1. AlAgSiS$_4$ (I$\bar{4}$), +1% biaxial strain in the (001) plane, other dimensions held: r2SCAN meta-GGA lowest zone-center optical phonon frequency (negative if imaginary) 64.51 cm-1, average ε$_∞$ 4.885, long-wavelength index of refraction (isotropic average) 2.210, refractive index difference n$_e$ − n$_o$ -0.017
2. CaNa$_2$O$_2$ (P$\bar{3}$m1): WC lowest zone-center optical phonon frequency (negative if imaginary) 166.5 cm-1
3. ordered TiIn$_{0.2}$Al$_{0.8}$ (P4/mmm): PET-MAD-S 1.6 (machine-learned potential) lowest zone-center optical phonon frequency (negative if imaginary) 67.36 cm-1
4. Au$_2$YGe$_2$ (I4/mmm), at 9 GPa: GGA-PBEsol lowest zone-center optical phonon frequency (negative if imaginary) 42.97 cm-1
5. Ca4Pt2FeNiN2 (I4/mmm), +1.6% biaxial strain in the (001) plane: MACE-MPA-0 (machine-learned potential) lowest zone-center optical phonon frequency (negative if imaginary) 28.56 cm-1
6. Al$_3$Ga$_2$P$_4$As (Imm2), at 4 GPa: HSE06 hybrid DFT lowest zone-center optical phonon frequency (negative if imaginary) 78.90 cm-1
7. Pb$_4$SSe$_2$Te (R3m): HSE06 hybrid DFT lowest zone-center optical phonon frequency (negative if imaginary) 15.73 cm-1
8. BSi2As (I-42d), -1.5% biaxial strain in the (001) plane: GGA-PBEsol lowest zone-center optical phonon frequency (negative if imaginary) 142.2 cm-1